DFT results

According to GGA-PBE, MnCoP in Pnma (biaxially strained by -2.25% in the (001) plane) (remark: doubtful) has an E$_{strain}$ of 13.33 meV per atom. At the MACE-MPA-0 (machine-learned potential) level, YVAs$_{2}$ in P4/mmm (biaxially strained by +3% in the (001) plane, cell otherwise fixed) shows an E$_{strain}$ of 20.74 meV per atom and a half-trace of the in-plane stress tensor (compression negative) of 4.861 GPa. At the PBE+D3(BJ) level, W$_{3}$MoSe$_{5}$Te$_{3}$ in Pm (+1.8% shear, axes [010] and [001]) shows an E$_{strain}$ of 0.541 meV per atom and a stress in shear of 0.462 GPa. At the GFN1-xTB (tight binding) level, a sheet of WMoS4 (-1.5% biaxial strain in its plane) shows an E$_{strain}$ of 5.342 meV per atom and an average in-plane stress (tensile positive) of -1.951 N/m. According to PET-MAD-S 1.6 (machine-learned potential), potassium yttrium tetrafluoride (KYF$_{4}$) in R-3m (under uniaxial strain of -1.2% in the [11-20] direction) has an E$_{strain}$ of 0.586 meV per atom and a stress along the uniaxial loading direction (positive for tension) of -1.008 GPa. According to PET-OMAD-S (machine-learned potential), an atomically thin sheet of HfZrS$_{4}$ (biaxial strain ε$_{∥}$ = -1.5%) has an E$_{strain}$ of 4.823 meV per atom and an average in-plane stress (tensile positive) of -1.405 N/m. At the rigid-ion Morse (force field) level, orthorhombic barium metatitanate (biaxially strained by -1% in the (001) plane) (remark: doubtful) shows an E$_{strain}$ of 2.846 meV per atom and a half-trace of the in-plane stress tensor (compression negative) of -3.624 GPa. At the PET-OMat-S (machine-learned potential) level, zinc-blende boron monophosphide in F-43m (under uniaxial strain of -0.5% in the [111] direction) shows an E$_{strain}$ of 0.321 meV per atom and a stress along the uniaxial loading direction (positive for tension) of -1.810 GPa. At the EAM (force field) level, CuMg in Pm-3m (+1.5% shear, axes [001] and [110]) shows an E$_{strain}$ of 0.524 meV per atom and a stress in shear of 0.652 GPa. At the MACE-MPA-0 (machine-learned potential) level, TaMo in Cmmm (biaxially strained by +0.8% in the (001) plane) shows an E$_{strain}$ of 2.104 meV per atom and a half-trace of the in-plane stress tensor (compression negative) of 2.459 GPa. According to GFN1-xTB (tight binding), SnSi$_{3}$C$_{4}$ in P-43m (biaxially strained by +1% in the (111) plane, cell otherwise fixed) has an E$_{strain}$ of 3.450 meV per atom and a half-trace of the in-plane stress tensor (compression negative) of 4.622 GPa. At the r²SCAN level, PbCdSeTe in R3m (+1.5% uniaxial strain along [11-20]) shows an E$_{strain}$ of 0.938 meV per atom and a stress along the uniaxial loading direction (positive for tension) of 0.751 GPa. At the GGA-PBE level, Pb5S4Se in R-3m (+1.6% uniaxial strain along [1-100], other dimensions held) shows an E$_{strain}$ of 1.817 meV per atom and a stress along the uniaxial loading direction (positive for tension) of 1.352 GPa. At the PET-OMat-S (machine-learned potential) level, Nb$_{3}$WC$_{2}$ in Cm (under uniaxial strain of -0.5% in the [001] direction) shows an E$_{strain}$ of 0.345 meV per atom and a stress along the uniaxial loading direction (positive for tension) of -1.582 GPa. At the GGA-PBE level, GeSi$_{5}$N$_{8}$ in Pm (under uniaxial strain of +1.6% in the [100] direction, other dimensions fixed) (remark: doubtful) shows an E$_{strain}$ of 3.032 meV per atom. At the PET-OMat-S (machine-learned potential) level, MgZn$_{3}$O$_{4}$ in Pmm2 (biaxially strained by -3% in the (001) plane) shows an E$_{strain}$ of 8.204 meV per atom and a half-trace of the in-plane stress tensor (compression negative) of -3.667 GPa. According to GGA-PBE, GeSi$_{3}$O$_{8}$ in P3 (under uniaxial strain of -4.5% in the [1-100] direction, other dimensions fixed) has an E$_{strain}$ of 2.942 meV per atom and a stress along the uniaxial loading direction (positive for tension) of -2.882 GPa. At the GGA-PBEsol level, LaLuAl$_{2}$O$_{6}$ in Imm2 (biaxially strained by -1.5% in the (100) plane) shows an E$_{strain}$ of 6.979 meV per atom and a half-trace of the in-plane stress tensor (compression negative) of -6.993 GPa. At the MACE-MPA-0 (machine-learned potential) level, BaSrIrO$_{4}$ in I4mm (biaxially strained by +2.4% in the (001) plane) shows an E$_{strain}$ of 9.736 meV per atom and a half-trace of the in-plane stress tensor (compression negative) of 4.117 GPa. According to r²SCAN, TaVSn2S6TeSe in P3m1 (+2.4% biaxial strain in the (0001) plane) (remark: doubtful: it includes the strain energy of another functional's geometry) has an E$_{strain}$ of 21.94 meV per atom. At the PET-OMat-S (machine-learned potential) level, Ta2O5 in Pmm2 (+0.75% shear strain between [001] and [100]) shows an E$_{strain}$ of 0.149 meV per atom and a stress in shear of 0.521 GPa. At the SevenNet-0 (machine-learned potential) level, Mn$_{6}$AgZnN$_{2}$ in P4/mmm (under uniaxial strain of +1% in the [110] direction) shows an E$_{strain}$ of 0.326 meV per atom and a stress along the uniaxial loading direction (positive for tension) of 0.877 GPa. According to LDA, SnGeO2 in P4/nmm (+1.5% biaxial strain in the (001) plane) has an E$_{strain}$ of 4.392 meV per atom and a half-trace of the in-plane stress tensor (compression negative) of 3.057 GPa. At the MACE-MPA-0 (machine-learned potential) level, MnCoSb$_{4}$ in P2/m (under uniaxial strain of +2% in the [100] direction, other dimensions fixed) shows an E$_{strain}$ of 3.297 meV per atom and a stress along the uniaxial loading direction (positive for tension) of 2.429 GPa.